Simulation summary

crystal & symmetry & case & method & remark & electron band mass [m_e] & experiment \\
\hline
MgCdSn2Sb4 & I-4 & - & DFT-HSE06 & - & 0.04 & - \\
Ag2 Cs3 K1 P2 & No. 6 & - & DFT-PBEsol & doubtful & 0.43 & - \\
Ga2 Ge1 O7 Sn1 & No. 8 & with the lattice vectors of In₂SnGeO₇ & SG4 & - & 0.18 & - \\
CdAl4Sb4Se & R3m & +2.4% uniaxial strain along [11-20] & DFT-r2SCAN & - & 0.14 & - \\
C & No. 12 & +0.5% [100] uniaxial strain & mBJ & - & 0.46 & unstrained C (diamond, Fd-3m): electron mass = 0.386 m_e (single crystal, conductivity, time-resolved cyclotron resonance) \\
C₁₀H₆S₂ & No. 2 & - & r²SCAN+D3(BJ) & - & 1.48 & - \\
low cristobalite (SiO₂) & - & +1.5% [001]/[110] shear strain & rMS-RPBEl & - & 0.56 & SiO2 (amorphous): electron mass = 0.5 m_e (film, tunnelling effective mass, thermally grown thin oxide, Fowler-Nordheim tunnelling) \\
Ag1 As1 Ga3 P1 Se2 & No. 1 & - & DFT-PBEsol & doubtful: the gap is so narrow that the bands may be inverted & 0.04 & - \\
SrMgPF & P4/nmm & - & LDA (VWN) & - & 0.45 & - \\
Cr1 H6 Na3 & No. 12 & -1.5% (001) biaxial strain & TM & doubtful & 3.83 & - \\
ZnGaF5 & Immm & -1.5% uniaxial strain along [100] & PBEsol+D3(BJ) & - & 0.42 & - \\
Ge1 O1 Pt1 & No. 29 & - & mBJ & - & 0.32 & - \\